The (100) surface of TaNb2Si2 (space group P4/mbm) (10.0 Å film) was studied in optB88-vdW (remark: doubtful: it includes the strain energy of another functional's geometry), where its surface energy equals 2.54 J/m2.
a Ti2Pt(100) slab (space group I4/mmm) (11.0 Å thick layer) was studied in DFT-PBEsol, where its surface energy equals 2.47 J/m2.
a La2Al2Ge(100) slab (space group Cmcm) (6.1 Å thick layer) was studied in DFT-r2SCAN (remark: doubtful: the cells may differ in a second way, such as a distortion that only some of them made, so their differences needn't come from the stated change), where its surface energy equals 1.05 J/m2.
Within MACE-MPA-0 (machine-learned potential), a BaPdCuGa(11-20) slab (space group R3m) (8.7 Å thick layer) is found to have a surface energy of 0.68 J/m2.
a TiPt(001) slab (space group Pnma) (10.9 Å thick layer) was studied in DFT-r2SCAN (remark: doubtful: it includes the strain energy of another functional's geometry), where its surface energy equals 2.06 J/m2.
Within PET-OMat-S (machine-learned potential), a Cs2LiFeCl6(110) slab (space group Fm-3m) (7.1 Å thick layer) (remark: not the ground state) is found to have a surface energy of 0.10 J/m2.
a cotunnite hafnium dioxide(010) slab (space group Pnma) (6.6 Å thick layer) was studied in DFT-PBEsol, where its surface energy equals 1.00 J/m2.
Within DFT-HSE06, a MnFeSn4(100) slab (space group I422) (12.9 Å thick layer) (remark: doubtful: it includes the strain energy of another functional's geometry) is found to have a surface energy of 0.81 J/m2.
The (110) surface of chalcopyrite ZnSnN2 (space group I-42d) (10.0 Å film) was studied in DFT-r2SCAN, where its surface energy equals 1.69 J/m2.
Within DFT-PBEsol, the (0001) surface of CsMo3S3 (space group P63/m) (8.8 Å film) is found to have a surface energy of 0.99 J/m2.
Within r²SCAN+D3(BJ), a BaZnTiSe4(100) slab (space group P4/nbm) (8.1 Å thick layer) is found to have a surface energy of 0.33 J/m2.
The (100) surface of MgCo4Ge6 (space group I-42m) (9.1 Å film) was studied in DFT-PBEsol, where its surface energy equals 1.96 J/m2.